First-principles data

## dititanium nitride (P42/mnm), Cd(N) defect
r2SCAN meta-GGA results
atomic magnetic moment of cadmium: 0 Bohr magnetons
relaxation volume: 17.1 Å^3
nearest Cd–Ti separation: 2.36 Å
nearest Cd–N separation: 2.70 Å

## bixbyite yttrium oxide, Co(Y) defect, Y site surrounded by 6 O atoms averaging 2.28 Å away, m_tot(q = 0) = 4 μB, m_tot(q = -1) = 3 μB
r2SCAN meta-GGA results
remark: such values missed their lab check
E_rel (q = 0, from the q = -1 geometry): 0.95 eV
HR factor, q = 0, starting at the q = -1 geometry: 18
1D effective phonon energy ħΩ, charge 0, 0/-1 CCD: 46 meV
E_rel (q = -1, from the q = 0 geometry): 1.02 eV
HR factor, q = -1, starting at the q = 0 geometry: 21
1D effective phonon energy ħΩ, charge -1, 0/-1 CCD: 43 meV

## β-Si3N4(10-10) with 4.5 NH2 and 4.5 NH per nm², surface N atom (bonded to 2 H and Si, and to B of the adsorbate; donating 2 H bonds to N; 0.1 Å above the adsorbate-free surface's top heavy atom) beside intact adsorbed BCl3, coverage 0.76 per nm²
HSE06 ΔSCF on r2SCAN+rVV10 geometries results
remark: its lab check passed, but had no case like this
EB(N 1s) (adsorbate-free surface E_vac = 0, calibrated to one experimental line): 403.87 eV
N 1s BE shift from the substrate signal: 2.46 eV

## beta-Ga2O3 (C2/m), Hf on Ga's site next to Mg on Ga's site, charge +1, spin 1/2, on the Ga site with 6 O at a mean 2.00 Å and the Ga site with 6 O at a mean 2.00 Å, about C1 symmetry, nucleus: O with 2 Ga at 1.92 to 2.09 Å and 1 Mg at 2.12 Å, with the most spin
HSE06 hybrid DFT results
principal component of A(¹⁷O) with the smallest absolute value: 75.2 MHz
intermediate-magnitude principal value of the ¹⁷O hyperfine tensor: 77.7 MHz
¹⁷O A-tensor eigenvalue of largest magnitude: -311 MHz
A_iso^core(¹⁷O): 110 MHz

## ScAl7N8 (Cm), Ag on Al's site, an ordered alloy, on the 2a site with 4 N neighbours at a mean 1.91 Å
r2SCAN with HSE06 band edges + a polaron self-interaction correction results
remark: less sure for a partly filled d or f shell; may be too deep; the host's gap may be too narrow
(−1/−2) level relative to the valence band maximum: 2.54 eV
(−1/−2) level's depth below the conduction band minimum: 2.80 eV

## C (Fd-3m), Ir on C's site, charge 0, spin 1/2, about C3v symmetry, nucleus: C with 3 C at 1.49 to 1.52 Å and 1 Ir at 1.84 Å, 1.84 Å from the atom with the most spin, mean of 3 alike
HSE06 hybrid DFT results
¹³C hyperfine A-tensor eigenvalue closest to zero: -3.69 MHz
principal ¹³C hyperfine coupling constant of intermediate magnitude: -4.78 MHz
¹³C hyperfine principal value Azz (largest in magnitude): 5.29 MHz
core contribution to A_iso(¹³C): -2.69 MHz

## bare, distorted (100) surface of cubic TaN, surface Ta atom (bonded to 4 N, and to Cl of the adsorbate; 0.1 Å above the adsorbate-free surface's top heavy atom) beside reacted SiCl2 (split into ClSi (on N and Ta) and Cl (on Ta)), adsorbed at a surface density of 0.65 × 10¹⁴ per cm²
PBEsol ΔSCF on r2SCAN+rVV10 geometries results
remark: its lab check passed, but had no case like this; the thin slab distorts; the surface is metastable, as it has a lower form; includes a rearrangement of the slab; the slab is probably too thin, so it may be 0.4 eV off; other products may be lower
Ta 4f7/2 BE shift from the substrate signal: -0.06 eV

## reduced-density amorphous InGaZnO4 (ρ = 5.24 g cm⁻³), In atom (neighbours O at 2.05, 2.06, 2.17 and 2.24 Å; nearest metal Zn at 3.00 Å; 4.99 Å from the defect) at an O vacancy with one H 3.9 Å away (charge 0; as H on metal; the missing O was bonded to 1 In, 2 Ga and 1 Zn; the metals nearest to the vacant site are In at 2.0 Å, Zn at 2.3 Å, Zn at 2.4 Å, In at 2.6 Å and Zn at 3.5 Å)
HSE06 on r2SCAN geometries results
remark: a learned potential made the glass; it may ionize in a larger cell; this form is never the stable one in HSE06
s-projected atomic spin population (PAW sphere): 0.008 electrons
spin-up minus spin-down p occupancy of the atom's PAW sphere: 0.002 electrons
d spin density integrated over the atom's PAW sphere: 0.000 electrons

## layered hexagonal AlN alloyed with Be and Ti (8.33% and 8.33% of the cation sublattice, respectively), flat layers imposed, unstressed, disorder represented by a single Al40Be4Ti4N48 quasirandom cell
GGA-PBEsol results
remark: not checked against measurements
a: 3.282 Å
c lattice parameter: 4.183 Å

## Si_B-doped cubic BN (F-43m) at 6.25% B-site occupancy (5.3×10^21 cm^-3), non-SOC calculation, ordered array of neutral impurities, host at its undoped r2SCAN lattice constants
HSE06 on r2SCAN geometries results
remark: not checked against measurements
EF − E_CBM of the pure host at equal electron concentration with a homogeneous compensating background charge: 1.209 eV

## bare α-quartz SiO2(0001), closed by siloxane bridges, C atom (in C9H24HfN3; bonded to 2 H, N and C; one of 3 alike) of the adsorbed product of the step Hf(NEtMe)4 → Hf(NEtMe)3* + NEtMe*, coverage 0.70 per nm²
HSE06 ΔSCF on r2SCAN+rVV10 geometries results
remark: its lab check passed, but had no case like this; the product may have lower forms
EB(C 1s) (adsorbate-free surface E_vac = 0, calibrated to one experimental line): 291.00 eV

## (010) facet of YF3, ligand transfer F* + BCl3 → Cl* + BFCl2, which hands Cl to a top Y atom (originally bonded to 8 F), surface area of 1.66 nm² per cell
r2SCAN+rVV10 results
remark: not checked against measurements
most strongly bound state energy found, relative to the isolated reactants: -1.59 eV
energy change from the most tightly bound state found to the separated products: 1.10 eV

## oxidative addition reaction Pt(CH2CHCH2)2 + H2O → PtH(CH2CHCH2)2(OH) in the gas phase
PW6B95-D3(BJ)//ωB97X-D3(BJ) results
remark: the same calculation in ωB97M-V missed its lab check on activation energies; part of the path wasn't followed, so the barrier may be higher
298 K activation enthalpy for the singlet channel measured from the separated-reactant asymptote: 200.2 kJ mol⁻¹

## clean Mo(110) + 4.8 F/nm², recoil ejection of Mo from the surface, Mo launched straight out along the surface normal, 10×Mo-Mo + 2×Mo-F bonds, 1.37 Å under the highest atom, A = 0.84 nm², T = 0 K
r2SCAN molecular dynamics results
remark: this method missed its lab check on differences between elements' cohesive energies; it probably has to squeeze past another atom
recoil ejection threshold: 8.76 eV
ratio of the threshold recoil energy Tth to the fixed-atom removal energy E_rem: 1.24

## bulk GaSb (F-43m) in which 1.56% of the antimony sites are occupied by silicon (impurity density 2.7×10²⁰ cm⁻³), non-SOC calculation, ordered array of charge-neutral dopants, undoped r2SCAN+rVV10 cell parameters
TASK on r2SCAN geometries results
remark: the same calculation in HSE06 missed its lab check
computed change in Eg on adding as many holes to the undoped host in jellium: 0.000 eV
increase in the optical gap ΔEg,opt (undoped host, equal hole density in jellium): 0.321 eV
hole optical effective mass (undoped host, same hole concentration, jellium background): 0.293 m_e
bare plasma frequency ωp of the pristine host at equal hole density in a uniform neutralising background: 1.14 eV

## cleavage of the Si–N bond by aqueous H2PO4⁻ in the Si(CH2SiH3)(OH)2-NHSiH3 cluster model of SiCN, explicit solvation by 3 further H2O, 1 mol dm⁻³ etchant, by an associative mechanism
PBE0-D3(BJ)/SMD//B3LYP-D4 results
remark: this method missed its lab check; the change with temperature is unreliable; ωB97M-V's Si-N barriers are far below those from measured etch rates
log10(k_Eyring/s⁻¹) per bond at 80 °C with 1 mol/L etchant: 2.5
log10(k_Eyring/s⁻¹) per bond at 160 °C with 1 mol/L etchant: 2.5

## Ge(111), with one H on each top Ge atom, etch step (*Ge)GeF3 + HF(g) + NH3(g) → *GeH + GeF4(g) + NH3(g) (HF breaking the last Ge-Ge back bond, with NH3 as the proton's relay; once the site has reacted with 2 HF), 1.25 nm² cell
RPBE//r2SCAN+rVV10 results
remark: r2SCAN+rVV10 missed its lab check on barriers; a higher saddle may lie on the way; a lower path may exist; the saddle covers only a later part of the step
forward barrier from the adsorbed state: 1.10 eV
ETS (relative to separated reactants): 0.54 eV

## amorphous organosilicate dielectric (SiCOH) with a CH2 bridge fraction of 0.25 (model composition Si32C16O48H32), one HF molecule, at one cell's bottleneck, in a ring of 8 Si, 2 C and 6 O atoms, centred 2.17 Å from the nearest atom of the undisturbed glass, closest contact H to O 1.57 Å, at the transition state
r2SCAN+rVV10 results
remark: the glass is a bond-switching model
QTAIM charge of the molecule: -0.06 e
bond length of the molecule: 0.959 Å
greatest distance moved by any atom of the glass: 0.44 Å
deformation energy of the glass: 0.22 eV

## ScAl (Pm-3m), free-standing 0.76 nm diameter [100] nanowire, 8-atom Al4Sc4 repeat unit
RPBE on rescaled r2SCAN geometries results
maximum magnetic moment per atomic site: 0.15 Bohr magnetons
lowest site magnetic moment (largest moment taken as positive): 0.00 Bohr magnetons
signed sum of atomic magnetic moments in the 8-atom cell: 0.43 Bohr magnetons

## zincite (zinc oxide), Ga(Zn)–v(O), M_tot = 0 μ_B at q = +3, M_tot = 1 μ_B at q = +2, metastable state at q = +2
HSE06 + one-dimensional multiphonon theory results
remark: one charge is never the lowest (negative U); the pair isn't bound at some charges; from an extrapolated curve; near or past the s-wave limit, so it only shows fast capture; such values missed their lab check badly, and real capture can be far faster
electron-capture cross section of the +3 charge state at room temperature, direct multiphonon process: 1.8e-11 cm²
electron-capture cross section of the +3 charge state at 150 K, direct multiphonon process: 3.9e-11 cm²
electron-capture cross section of the +3 charge state at 450 K, direct multiphonon process: 1.1e-11 cm²
Cn (300 K, direct multiphonon capture, defect charge q = +3 before capture): 0.00043 cm³/s
activation energy of the electron capture cross-section near 300 K, charge state +3: -0.03 eV

## amorphous In-Ga oxide (In:Ga = 1:5), O atom (bonded to 3 Ga; 3.99 Å from the defect) at interstitial H (charge +1; as a hydroxyl; nearest metals Ga at 2.5 Å, Ga at 2.6 Å, In at 2.8 Å, Ga at 2.8 Å and In at 2.9 Å)
r2SCAN meta-GGA results
remark: not checked against measurements; a learned potential made the glass; without the cell's charged background, about 0.2 eV higher per unit of positive charge; with the core hole its sign may differ
initial-state chemical shift of the O 1s binding energy from its mean in the defect-free film: 0.22 eV
ΔEB(O 1s, initial state) with respect to the same site in the defect-free cell: 0.02 eV

## polar o-phase (Pca21) Hf0.5Zr0.5O2 (001) film with 6 layers of metal ions and vacuum on both sides, polar axis c, Hf and Zr in alternate planes, 1×2 cell, with 2 × (OH⁻ added on the positive face and H⁺ added on the negative face), doped with 1 Ta for Hf and 1 N for O per 53 Å² cell, dopants in the outermost cation layer at the polarization's positive face
LDA on r2SCAN+rVV10 geometries results
remark: not checked against measurements; includes a lasting rearrangement of the host; sensitive to the arrangement of H
E_vac offset change vs. undoped film (P+ face minus P− face): -0.45 eV

## the product complex of the gas-phase silylation MoHCp(CO)3 + SiH4 → MoH(SiH3)(CO)3 + CpH, singlet
ωB97X-D3(BJ) results
entropy relative to the separated reactants at 298 K and 1 bar: -147.0 J/(mol K)
H···Si separation in the additional bonding contact between the reactants: 2.00 Å
bond order (Mayer) of the additional H···Si bonding interaction between the reactants: 0.23
Hirshfeld group charge Q of the atoms originating from the first reactant: 0.08 e

## near-interfacial V_O defect with one N atom added, a-HfO2 on a-SiO2, at a depth of 0.3 Å in amorphous HfO2 from interface 1
r2SCAN meta-GGA results
remark: one site in one model; shallow levels aren't counted
stable charge state at the VBM of amorphous HfO2: 2 e
thermodynamically stable charge state for EF at the a-HfO2 CBM: -1 e